We ran ωB97M-V/C-PCM//B3LYP-D4 on the H3PO4-facilitated rupture of the Si–N linkage Si(NH2)2-NH by H2O in a cyclic Si(NH2)2NH(SiH2NH) cluster model of silicon nitride under aqueous conditions (3 further explicit waters, etchant at 1 mol/L, associative path) (remark: this method missed its lab check) and found that its relative Gibbs energy of the post-reaction complex (25 °C, separated reactants as zero) is -135.7 kJ mol⁻¹.
We ran r2SCAN-D4//ωB97X-D3(BJ) on gaseous SiF3(OSiMe3) (name: trifluoro(trimethylsiloxy)silane) (remark: not checked against measurements; the ion is at best metastable) and found that its first VDE of the corresponding monoanion is 2.20 eV.